Computed values

HSE06 on r2SCAN geometries run on crystalline germanium (Fd-3m) doped to 1.4×10²¹ cm⁻³ with substitutional oxygen (3.12 atomic percent), periodic array of neutral dopants, at the undoped r2SCAN lattice, site symmetry mm2, no spin-orbit coupling, conduction band edge taken at L (remark: not checked against measurements; the host is distorted throughout the cell; another form is close in energy, and other methods may prefer it; its carriers are neither clearly free nor bound; the valence band edge is ill-defined) finished: calculated average in-gap impurity band energy relative to the VBM = 0.37 eV, calculated minimum energy E_min of the impurity-derived gap states (vs. VBM) = 0.18 eV, calculated upper edge of the dopant-induced band in the gap with respect to the valence-band maximum = 0.84 eV, fractional occupation of the impurity band in the band gap = 0.0 %, proportion of the impurity-induced gap states residing on oxygen = 3 %, contribution of the atoms neighboring O to the in-gap impurity band = 40 %